## amorphous form of InGaZnO4, O atom (bonded to 1 In, 1 Ga and 2 Zn; 3.43 Å from the defect) at an O vacancy holding one H (charge +1; as H on metal; the missing O was bonded to 1 Ga and 3 Zn; nearest metals Zn at 1.8 Å, Zn at 1.9 Å, Zn at 2.6 Å, Ga at 3.0 Å and In at 3.4 Å)
LAK on r²SCAN geometries results
remark: such values missed their lab check; a learned potential made the glass; the sign means little, as η is near 1
C_Q (e²qQ/h) of ¹⁷O: 1.76 MHz